Calculated properties

CCSD(T)//ωB97X-D3(BJ) run on gas-phase ion-pair formation e⁻ + SiHEt2 → SiEt2⁺ + H⁻ + e⁻ (remark: not checked against measurements) finished: thermochemical threshold energy at 0 K = 9.70 eV
ωB97M-V//ωB97X-D3(BJ) run on the gas-phase dissociative ionization e⁻ + Rh(NH3) → Rh + NH3⁺ + 2 e⁻ (remark: not checked against measurements; a ground state's spin is unsure; an atom's spin-orbit lowering may be too small) finished: thermochemical threshold energy at 0 K = 11.16 eV
r2SCAN-D4//ωB97X-D3(BJ) run on the gas-phase dissociative electron attachment e⁻ + CClI → CCl⁻ + I (remark: not checked against measurements) finished: thermochemical threshold energy at 0 K = 0.66 eV
PBE0-D3(BJ)//ωB97X-D3(BJ) run on the gas-phase dissociative electron attachment e⁻ + HNO3 → NO3⁻ + H, parent molecule: nitric acid (remark: not checked against measurements) finished: thermochemical threshold energy at 0 K = 0.37 eV